DFT results

Sr2Ca2NiCo3 in Pm, no. 6, m/n superlattice, m = 2, n = 2 | DFT-PBEsol | mean Ca–neighbor distance (7 nearest neighbors) 3.092 Å | mean Sr–neighbor distance (7 nearest neighbors) 3.122 Å